* Ti3CAsN [P-3m1, No. 164], neutral Ti-site vacancy (next to 3 C), 48-atom cell: r2SCAN+SOC density of states within about 0.4 eV of the Fermi energy 0.367 states/eV per atom
* B20 NiSi [P213], Co substituting for Ni, 25% Co: DFT (LDA) density of states within about 0.4 eV of the Fermi energy 0.303 states/eV per atom
* La2Pd3CuAl4 [P-4m2, No. 115]: AM05 density of states within about 0.4 eV of the Fermi energy 0.725 states/eV per atom
* Zr5Te6 [P-3m1]: r2SCAN+SOC density of states within about 0.4 eV of the Fermi energy 0.558 states/eV per atom
* Mg4Au3Bi [R-3m, No. 166], Pt at the Au position (8-fold site), 8.33% Pt: DFT-PBEsol density of states within about 0.4 eV of the Fermi energy 0.284 states/eV per atom
* Ti3TaCu2 [P4/mmm]: DFT-HSE06 (remark: doubtful: this method may have relaxed the cell to another structure than the given one) density of states within about 0.4 eV of the Fermi energy 0.765 states/eV per atom, VRH shear modulus G 43.93 GPa, Hill Young's modulus EH 119.5 GPa, elastic stiffness constant C11 197.7 GPa, elastic stiffness constant C12 94.81 GPa, elastic stiffness constant C13 133.2 GPa
* TiTa2Nb5C4 [P3m1]: DFT-r2SCAN density of states within about 0.4 eV of the Fermi energy 0.475 states/eV per atom
* La2Ni3Ga2 [P2_1/m, No. 11], Sn at the Ga position, 1 in 8: DFT-PBEsol density of states within about 0.4 eV of the Fermi energy 0.669 states/eV per atom
* Pt2PdNi9 [P4/mmm]: DFT-PBEsol density of states within about 0.4 eV of the Fermi energy 1.495 states/eV per atom, degree of spin polarisation around EF -54.80 %, maximum atom-resolved spin moment 0.737 Bohr magnetons
* Ti4Mn3Pd [P4/mmm]: BEEF-vdW density of states within about 0.4 eV of the Fermi energy 0.800 states/eV per atom, degree of spin polarisation around EF -16.37 %, maximum atom-resolved spin moment 0.351 Bohr magnetons
* permingeatite (Cu3SbSe4): DFT (LDA) density of states within about 0.4 eV of the Fermi energy 0.373 states/eV per atom
* CaPt4Ge2 [P4_2/mnm, No. 136], neutral interstitial H, 28-atom cell: DFT-HSE06 density of states within about 0.4 eV of the Fermi energy 0.326 states/eV per atom
* ScCuGe [P31m, No. 157]: DFT (LDA) density of states within about 0.4 eV of the Fermi energy 0.236 states/eV per atom
* Sc4PdAg3 [P4/mmm, No. 123]: MS-B86bl density of states within about 0.4 eV of the Fermi energy 0.768 states/eV per atom
* ScGe [Pnma], Pb substituting for Ge, 6.25% Pb: DFT-r2SCAN density of states within about 0.4 eV of the Fermi energy 0.465 states/eV per atom
* Sn2Pt3S2Se8 [P3m1, No. 156], Te at the S position (next to 3 Pt), 1 in 6: r2SCAN+D3(BJ) density of states within about 0.4 eV of the Fermi energy 0.117 states/eV per atom
* HfTi2Ga2 [P4/mbm, No. 127]: DFT-PBEsol density of states within about 0.4 eV of the Fermi energy 0.961 states/eV per atom, VRH shear modulus G 84.24 GPa, Hill Young's modulus EH 207.7 GPa, elastic stiffness constant C11 245.4 GPa, elastic stiffness constant C12 70.17 GPa, elastic stiffness constant C13 88.38 GPa
* IrAl3 [P6_3/mmc, No. 194]: sX-LDA density of states within about 0.4 eV of the Fermi energy 0.190 states/eV per atom
* SnGe [R-3m]: AM05 density of states within about 0.4 eV of the Fermi energy 0.112 states/eV per atom
* NbRuAu [Cmcm, No. 63], neutral Au-on-Nb antisite, 36-atom cell: DFT-PBEsol density of states within about 0.4 eV of the Fermi energy 0.539 states/eV per atom
* Ru2Al3 [I4/mmm, No. 139], Au at the Ru position, 1 in 18: r2SCAN+SOC density of states within about 0.4 eV of the Fermi energy 0.238 states/eV per atom
* Au3In4Sb2 [P3m1], neutral In interstitial, 36-atom cell: WC density of states within about 0.4 eV of the Fermi energy 0.345 states/eV per atom
* Pd7Ag5 [Pmm2]: r2SCAN+SOC density of states within about 0.4 eV of the Fermi energy 0.753 states/eV per atom
* YIr3 [C2/m, No. 12]: vdW-DF-cx density of states within about 0.4 eV of the Fermi energy 0.901 states/eV per atom